Calculated properties

With ωB97M(2)//PBE0-D3(BJ), we obtain for the gas-phase reaction In(OMe)3 → InH(OMe)2 + HCHO (remark: not checked against measurements) a heat of reaction at 298 K (ΔH, negative if exothermic) of 87.2 kJ mol⁻¹.
With scalar-relativistic r2SCAN, we obtain for a single gas-phase pair of neutral Sc and Tc atoms (lowest electronic state found, interaction energy divided by the bare nuclear Coulomb repulsion) (remark: not checked against measurements; r2SCAN's free Tc atom has a configuration that isn't the lowest in CCSD(T)) an interatomic screening function at 0.9 Å separation of 0.0121, an interatomic screening function at 1 Å separation of 0.00793, an interatomic screening function at 1.1 Å separation of 0.00518, an interatomic screening function at 1.2 Å separation of 0.00328, an interatomic screening function at 1.3 Å separation of 0.00195 and an interatomic screening function at 1.4 Å separation of 0.00104.
With r²SCAN, we obtain for hexagonal wurtzite ZnO ((0001) epitaxial film, biaxial strain of +3%, spatially uniform P reversal passing through hexagonal BN-like layers) (remark: the same calculation in r2SCAN+rVV10 missed its lab check; real films switch at far lower fields) an intrinsic coercive field from the maximum slope of the switching path, forward of 15.6 MV/cm and an E_c,int from the path's maximum slope, backward direction of 15.6 MV/cm.
Calculations on RuF5(ads) → RuF4(ads) + F(ads) on the Ru(0001) surface with rev-vdW-DF2 (remark: this method missed its lab check) yield an activation barrier relative to the adsorbed reactant of 0.29 eV and a transition-state level on the energy profile, with the gas-phase reactant as zero of -4.14 eV.
With r2SCAN+rVV10, we obtain for Pca2₁ Hf0.5Zr0.5O2 with 3.12% Ba on cation sites, compensated by vacancies on 1.56% of O sites ((001)-oriented film at -1% biaxial strain, single Zr16Hf15BaO63 special quasirandom structure) (remark: not checked against measurements) a one third of the trace of the static dielectric tensor at fixed strain of 22.4, a static relative permittivity ε_r along the film normal at constant strain of 24.4, a direction-averaged optical permittivity of 4.88, a static dielectric tensor component ε_11 at fixed strain, with 1 along the long axis a of 19.8, a low-frequency dielectric constant along [010], clamped cell of 23.0 and a static relative permittivity ε_r along the polar c-axis at constant strain of 24.4.
With r2SCAN with half a core hole, we obtain for an O atom (neighbours Zn at 1.93 Å (which has 4 O), Zn at 2.08 Å (4 O), In at 2.13 Å (4 O), In at 2.48 Å (6 O); 1.81 Å from the defect) at an O vacancy (charge +2; the missing O was bonded to 4 In; nearest metals In at 2.2 Å, In at 2.5 Å, In at 2.6 Å, In at 2.6 Å and Zn at 2.9 Å) in a-In-Zn-O (cation ratio In:Zn = 1:3) (smeared by 1 eV, energy axis anchored to the peak position measured for ZnO) (remark: such values missed their lab check; a learned potential made the glass) an O K-edge onset energy (σ = 0.25 Mb) of 531.38 eV, a centroid energy of the O K-edge absorption spectrum between 528 and 548 eV of 537.99 eV, an energy of the 1st of 2 peaks in the oxygen K-edge X-ray absorption spectrum of 534.4 eV and an energy of the 2nd of 2 maxima in the oxygen K-edge X-ray absorption spectrum of 546.8 eV.
With harmonic transition-state theory on r2SCAN+rVV10//rev-vdW-DF2, we obtain for the reaction Al(C2H5)2(Cp)* → Al(C2H5)(Cp)* + C2H5* on Al/Ni-terminated NiAl(110) (remark: the same calculation in rev-vdW-DF2 missed its lab check on barriers) a log10(k_1/s⁻¹), forward step, T = 200 °C of 6.5, a log10(k_1/s⁻¹), forward step, T = 300 °C of 7.6, a log10(k_1/s⁻¹), forward step, T = 400 °C of 8.5, a log10 k_b (s⁻¹ per site, unit coverages) at 300 °C of 9.4 and a log10 of the reactive sticking probability at 300 °C of 0.0.
With HSE, we obtain for the divacancy in silicon (charge -1, spin 1/2, about Cs symmetry, nucleus: Si with 3 Si at 2.34 to 2.35 Å, 5.89 Å from the atom with the most spin) (remark: the ground state is unsure; may not be the lowest state of this charge; may be spin-contaminated; not the lowest state that a search found; the isotropic part lacks core polarization) a ²⁹Si A-tensor principal component of least magnitude of 270 MHz, a ²⁹Si A-tensor principal component of second-largest magnitude of 270 MHz and a largest-magnitude principal value of the ²⁹Si hyperfine tensor of 417 MHz.
Calculations on the fragmentation of an isolated Ga(SiH3)3 molecule into Ga(SiH3)2⁻ and SiH3 upon electron attachment with ωB97M-V//ωB97X-D3(BJ) (remark: not checked against measurements) yield a thermochemical threshold at 0 K of 0.91 eV.
With PBE0-D3(BJ), we obtain for the gas-phase reaction NiI2 + NH3 → NiI(NH2) + HI (remark: not checked against measurements) a heat of reaction at 298 K (ΔH, negative if exothermic) of 106.5 kJ mol⁻¹ and a ΔrS(298 K, 1 bar) of 18 J/(mol K).
Calculations on the reaction [CH3O3S]* + HfCp(NMe2)3 → NMe2* + [CH3O3S]Hf(C5H5)(NMe2)2* (HfCp(NMe2)3 = (cyclopentadienyl)tris(dimethylamido)hafnium) at a full inhibitor layer of methanesulfonic acid (bound by MeSO3H + OH* → CH3SO3* + H2O; 4.2 per nm²), less one molecule per cell, on non-crystalline HfO2 with 6.7 surface OH groups per square nanometer (lateral cell area 1.19 nm², under 10 Pa of gas) with transition-state theory on ωB97M-V//r2SCAN+rVV10 (remark: not checked against measurements; from a constrained structure, not a true saddle; one patch of a glass that a learned potential made; the reference layer relaxed to a lower form; with estimated vibrations) yield a log10 k_fwd (k_fwd in s⁻¹, adsorbed reactant) at 250 °C of -8.4.
Calculations on MoO2Br2* → MoO2Br* + Br* on Mo(110) precovered with 10.7 O/nm² (in-plane cell area 1.12 nm²) with harmonic transition-state theory on optB88-vdW//rev-vdW-DF2 (remark: the same calculation in rev-vdW-DF2 missed its lab check on clean surfaces' barriers; the layer rearranges into a higher form than its reference, and a lower one may exist; the layer has a lower arrangement that the search missed; the barrier may be too high, as the path starts above the reactants' lowest state) yield a log10 k_b (s⁻¹ per site, unit coverages) at 300 °C of 1.7.
With harmonic transition-state theory on rev-vdW-DF2, we obtain for the conversion of adsorbed CCHCHC and adsorbed oxygen into adsorbed CCHCC and adsorbed OH on Co(0001) (remark: this method missed its lab check on barriers) a lg(k_f/s⁻¹) at 200 °C, site-normalised, unit coverages of -4.7, a lg(k_f/s⁻¹) at 300 °C, site-normalised, unit coverages of -1.6, a lg(k_f/s⁻¹) at 400 °C, site-normalised, unit coverages of 0.7 and a log10 k_b (s⁻¹ per site, unit coverages) at 300 °C of 3.6.
With harmonic transition-state theory on RPBE//rev-vdW-DF2, we obtain for the reaction SiF* + H* → HF* + Si* on Si-terminated NiSi2(111) a lg(k_f/s⁻¹) at 200 °C, site-normalised, unit coverages of -5.7, a lg(k_f/s⁻¹) at 300 °C, site-normalised, unit coverages of -2.4, a lg(k_f/s⁻¹) at 400 °C, site-normalised, unit coverages of -0.1 and a log10 k_b (s⁻¹ per site, unit coverages) at 300 °C of 3.8.
Calculations on an F atom (in F3Ge; bonded to Ge; one of 3 alike) of reacted GeF4 (split into F3GeHO (with OH from the slab, with no bond to the surface) and F (on Si)) on (101) face of alpha-cristobalite SiO2 carrying 4.9 hydroxyls per square nanometre as single silanols (coverage 0.61 × 10¹⁴ cm⁻²) with r2SCAN on r2SCAN+rVV10 geometries (remark: other products may be lower) yield a ground-state partial charge on F from Bader analysis of -0.69 e, a Bader charge of F with the core hole (hole charge included) of 0.06 e, an adsorbate's uptake of Bader electrons in response to core ionisation (overstates the charge transfer) of 0.16 and a max–min spread in initial-state F 1s chemical shifts among like atoms of 0.20 eV.
Calculations on the aqueous cleavage of the Si-O bond of Si(OH)3-OB(OH)2 (a cluster model of borosilicate glass) by HF2⁻ (3 further explicit waters, etchant at 1 mol/L, associative path) with PBE0-D3(BJ)/SMD//B3LYP-D4 (remark: this method missed its lab check) yield a ΔG of the reactant complex vs. separated reactants (25 °C) of 1.3 kJ mol⁻¹, a G(TS1) − G(separated reactants) for Si–F formation at 25 °C of 36.6 kJ mol⁻¹, a G_rel of the 1st intermediate (adduct, T = 25 °C, referenced to separated reactants) of 21.6 kJ mol⁻¹, a ΔG(separated reactants → TS2) at 25 °C (H transfer) of 35.2 kJ mol⁻¹, a ΔG of the second intermediate vs. separated reactants (adduct, 25 °C) of 30.1 kJ mol⁻¹ and a ΔG‡ for Si-O bond cleavage via TS3 measured from the separated reactants at 25 °C of 39.6 kJ mol⁻¹.